First-principles data

formula	symmetry	system	method	result
Pd$_2$MgAs	Pnma, #62	(001) surface, slab thickness = 11.2 Å	PBEsol	work function 4.45 eV
Al$_4$CuRh$_3$	Pmmm, #47	neutral vacant aluminum site (VAl) (next to 4 Cu and 4 Rh), supercell of 32 atoms	PBEsol	density of states within about 0.4 eV of the Fermi level 0.398 states/eV per atom
MnCoAlB2	Amm2	(010) surface, 10.1 Å film	HSEsol	density of states within about 0.2 eV of the Fermi level 0.298 states/eV per atom
Au$_8$PdMg$_2$	C2/m, #12	-	SOGGA	density of states within about 0.4 eV of the Fermi level 0.286 states/eV per atom